Calculated properties

triclinic V6O11F (space group No. 1) by r²SCAN+U -> magnetization M 0.00 μB/atom
orthorhombic FrFe2Te3 (space group No. 63) by r²SCAN+rVV10 -> magnetization M 0.00 μB/atom
cubic K2CaVF6 (space group No. 225) by r²SCAN+U -> magnetization M 0.00 μB/atom
tetragonal K2BaPuF8 (space group No. 119) by DFT (r2SCAN) -> magnetization M 0.33 μB/atom
monoclinic Sr2VWO6 (space group No. 12) by r²SCAN+U -> magnetization M 0.00 μB/atom
tetragonal HfMnIn5 (space group No. 123) by DFT (r2SCAN) -> magnetization M 0.00 μB/atom
CaEuAu2Sb2 (space group P3m1) by r²SCAN+rVV10 -> magnetization M 1.17 μB/atom
SrCa2F7 (space group Cm) by DFT (r2SCAN) -> magnetization M 0.10 μB/atom
LaCrOSe2 (space group C2/m) by DFT (r2SCAN) -> magnetization M 0.00 μB/atom
triclinic Fe5(PO4)4 (space group No. 2) by r²SCAN+U -> magnetization M 0.00 μB/atom
orthorhombic NpNF (space group No. 59) by DFT (r2SCAN) -> magnetization M 1.00 μB/atom
trigonal CsNaNpCl6 (space group No. 163) by r²SCAN+U -> magnetization M 0.33 μB/atom